{"formula": "CsRb2TlRe4Te8Se2", "sg": "R3", "xc": "r2SCAN+rVV10", "density [g/cm³]": 6.43, "cohesive energy [eV/atom]": 3.94}
{"formula": "InZnCdOF₅", "sg": "Pca2₁", "xc": "r2SCAN+rVV10, averaged at 300 K", "mean hole mass [mₑ]": 1.69}
{"formula": "W₄Ni₃S₈Br₆ (101̄3) surface", "sg": "P312", "xc": "r2SCAN+rVV10", "remark": "may be polar", "surface energy [J/m²]": 0.71}
{"formula": "Y2Zn17", "sg": "R-3m", "xc": "r²SCAN", "magnetic moment [μB per atom]": 0.00}
{"formula": "LiYS2", "sg": "R-3m", "xc": "r²SCAN", "shear modulus [GPa]": 31, "Young's modulus [GPa]": 77}
{"formula": "Ta₂CaN₄", "sg": "R3̄m", "xc": "HSE06", "calculated least direct gap [eV]": 1.53}
{"formula": "PbBi", "sg": "P63/mmc", "xc": "r²SCAN", "bulk modulus [GPa]": 43}
{"formula": "Lu2O3", "sg": "Ia-3", "case": "temperature: 300", "experiment": "thermal conductivity 12.5 W/(m K) (bixbyite, 298 K)", "xc": "Boltzmann equation in r2SCAN", "mean lattice thermal conductivity in r2SCAN at 300 K [W/(m K)]": 13.8, "lattice thermal conductivity in its worst direction at 300 K by the Boltzmann equation in r2SCAN [W/(m K)]": 13.81, "ratio of the best direction's lattice thermal conductivity to the worst's at 300 K by the Boltzmann equation in r2SCAN": 1.00, "mean width of the phonons, as a share of their frequency, at 300 K by the Boltzmann equation in r2SCAN [%]": 1.25, "share of the lattice thermal conductivity that is tunnelling between modes at 300 K by the Boltzmann equation in r2SCAN [%]": 7.49}